Calculated properties

crystal; case; functional; remark; infrared intensity (per cell, field normal to the surface) [km/mol]
α-cristobalite SiO2(101) with 4.9 single silanols per nm²; band of the La-O stretch of OH bonded to La (one mode per cell) at the reacting site before the step La-O-H* + HfCl4 → La-O-HfCl3* + HCl (earlier: LaCp3 binds at O-H and loses Cp as CpH, then H2O replaces the grafted group's Cp with OH, releasing CpH (twice)), 1.6 nm² cell; rev-vdW-DF2; "not checked against measurements; other bonds also changed, which the equation doesn't show; less sure, as it couples to atoms that were held"; 120